Calculations on cleavage through a sheet of Nb on Mo sites in the (100) plane of Mo [Im-3m] (2.52 Nb per nm² or 1 per 4 primitive cells of the plane, neutral cell, cut between atomic planes 1.58 Å apart) with r2SCAN+rVV10 on r2SCAN geometries (remark: not checked against measurements; may be of another magnetic state; r2SCAN probably overstates the clean faces' magnetism) yield a change in unrelaxed cleavage energy per Nb atom with respect to the pristine crystal of -0.28 eV, a σ_max of the rigid traction–separation curve (estimated at the r²SCAN peak position) of 43.9 GPa and a relative change in peak traction compared with the pure crystal, estimated at the r2SCAN peak opening of -1.6 %.